r2SCAN+rVV10 predicts that Al$_{2}$InSb$_{3}$ in #38 has an average volume per atom of 32.0 Å3/atom. r2SCAN+rVV10 gives ordered SiTe$_{0.5}$S$_{0.5}$ in #1 (temperature: 300) a r2SCAN Boltzmann-transport lattice thermal conductivity κ$_{l}$ along the best-conducting direction at 300 K of 4.75 W/(m K), an isotopically pure average lattice thermal conductivity at 300 K (r2SCAN, BTE) of 3.41 W/(m K), a r2SCAN BTE 4ph share of heat-carrying phonon scattering at T = 300 K of 14.3 %, a phonon MFP at 50% of cumulative κ$_{L}$ at 300 K from the Boltzmann transport equation with r2SCAN of 20.6 nm, an a-axis lattice thermal conductivity at 300 K (r2SCAN, phonon BTE) of 4.74 W/(m K) and a b-axis lattice thermal conductivity at 300 K from the Boltzmann transport equation with r2SCAN of 4.59 W/(m K). r2SCAN+rVV10 gives B$_{2}$O$_{8}$Pa$_{2}$Sr in #166 (remark: without LO-TO splitting) a top zone-centre optical mode of 949 cm^-1. r2SCAN+D4 gives Cu$_{2}$Li$_{2}$LuTe$_{4}$ in #166 a formation energy from the elements of -0.79 eV per atom. r2SCAN gives As$_{3}$Sn$_{4}$ in #166 a total magnetic moment per atom of 0.00 μB/atom. Boltzmann equation in PET-MAD, on a structure that the potential relaxed and DFT didn't predicts that Ga$_{3}$GeMgN$_{5}$ in #20 (temperature: 300) has a four-phonon scattering fraction for heat-carrying phonons at 300 K (BTE, MLIP) of 2.6 %, a MFP below which phonons contribute 50% of κ$_{lat}$ at 300 K (ML potential, BTE) of 297.1 nm, a lattice thermal conductivity κ$_{a}$ at 300 K (Boltzmann transport, ML potential) of 91.06 W/(m K), a MLIP-BTE κ$_{l}$ ∥ b at 300 K of 76.63 W/(m K) and a c-axis lattice thermal conductivity at 300 K from the Boltzmann transport equation with a machine-learned potential of 94.80 W/(m K). r2SCAN gives B$_{6}$LiSi$_{3}$ in #64 an average volume per atom of 11.0 Å3/atom. PBEsol gives C$_{6}$Na$_{3}$S in #71 a crystal density of 2.27 g/cc and an electronic DOS g(E$_{F}$) of 0.19 per eV per atom. r2SCAN+rVV10 gives In$_{2}$NbS$_{2}$ in #160 a formation energy from the elements of -0.85 eV per atom. DD-r2SCANH predicts that MgP$_{2}$ in #33 has a computed band gap of 2.28 eV. r2SCAN gives the (110) surface of MnF2 in Pbcn a surface energy of 0.58 J m⁻². r2SCAN gives a (0001) slab of NbTi$_{2}$ in #191 a surface energy of 2.18 J m⁻².